DFT results

Li$_3$CaSiN$_3$ [P$\bar{1}$] by DFT (r2SCAN) → ΔH$_f$ -1.0 eV/atom
Ra$_2$TiTcO$_6$ [Fm$\bar{3}$m] by r2SCAN+U → volume 13 Å^3/atom